K₂TeS₃ (potassium trithiotellurite) (Cc, no. 9)
functional: GGA-PBEsol
lowest Γ-point phonon frequency excluding acoustic modes (imaginary reported as negative): 52.28 1/cm
one-third of the trace of the high-frequency dielectric tensor: 4.312
static refractive index n(0) averaged over directions: 2.076

BaLaCu₂As₂ (P3̄m1, no. 164)
functional: GGA-PBEsol
lowest Γ-point phonon frequency excluding acoustic modes (imaginary reported as negative): 76.92 1/cm
e-ph resistivity at 300 K (I ∥ ab): 53.70 μΩ-cm
e-ph resistivity at 300 K (I ∥ c): 432.9 μΩ-cm
EPC constant λ: 0.415
electron mean free path (EMFP) at 300 K: 3.521 nm

alpha-iron disilicide, -1.6% isotropic strain within the (001) plane
functional: DFT-LDA
lowest Γ-point phonon frequency excluding acoustic modes (imaginary reported as negative): 239.8 1/cm

NiSi2 (P4/mmm)
functional: GGA-PBEsol
lowest Γ-point phonon frequency excluding acoustic modes (imaginary reported as negative): 178.8 1/cm

orthorhombic caesium lead bromide (Pnma, no. 62)
functional: PET-OMat-S (machine-learned potential)
lowest Γ-point phonon frequency excluding acoustic modes (imaginary reported as negative): 16.26 1/cm

Al₄P₃Sb (Amm2, no. 38)
functional: GGA-PBEsol
lowest Γ-point phonon frequency excluding acoustic modes (imaginary reported as negative): 55.16 1/cm

SnGeSi₄ (P3m1, no. 156)
functional: r²SCAN
lowest Γ-point phonon frequency excluding acoustic modes (imaginary reported as negative): 63.87 1/cm
average lattice thermal conductivity at 300 K: 49.20 W m-1 K-1
lattice thermal conductivity perpendicular to the c axis at 300 K: 56.40 W m-1 K-1
c-axis component of the lattice thermal conductivity tensor at 300 K: 34.80 W m-1 K-1
mean phonon thermal conductivity κph at 300 K, excluding phonon-isotope scattering: 59.51 W m-1 K-1

ScZr₂MgN (P4/mmm, no. 123), +0.8% isotropic strain within the (001) plane
functional: GGA-PBEsol
lowest Γ-point phonon frequency excluding acoustic modes (imaginary reported as negative): 182.2 1/cm

NbSe (P63/mmc)
functional: r²SCAN
lowest Γ-point phonon frequency excluding acoustic modes (imaginary reported as negative): 131.3 1/cm

delafossite silver indium oxide (R3̄m, no. 166), +1% strain applied along the [112̄0] axis
functional: SOGGA
lowest Γ-point phonon frequency excluding acoustic modes (imaginary reported as negative): 83.53 1/cm

Ni₆Te₃Se (R3, no. 146)
functional: GGA-PBEsol
lowest Γ-point phonon frequency excluding acoustic modes (imaginary reported as negative): 104.0 1/cm

Gd2In2Se5S (Cm)
functional: r2SCAN+D3(BJ)
lowest Γ-point phonon frequency excluding acoustic modes (imaginary reported as negative): 28.99 1/cm